According to optB88-vdW, Cs2CuAuCl6 (space group #139) (remark: doubtful: it includes the strain energy of another functional's geometry) has an E_form of -1.36 eV/atom.